At the PBEsol level, the (001) face of GeRh5Sc6 (No. 71) (film thickness 20.5 Å) shows a surface energy γ of 1.7 J/m2.
At the r²SCAN+D3(BJ) level, a nanosheet of romarchite (stannous oxide) (thickness of 3 layers) shows an E_vac − E_CBM of 3.8 eV. When SnO (P4/nmm) is measured, the electron affinity is 3.8 eV (printed film about 4 nm thick, UPS).